Calculated properties

Cs2CaSiO4 (Pmn21) | r²SCAN | net magnetic moment μ: 0.00 μB/atom
o-diphosphorus pentoxide | r²SCAN | E_f: -2.11 eV/atom; vs measured: formation enthalpy -3096 kJ/mol for P4O10 (orthorhombic, 298 K)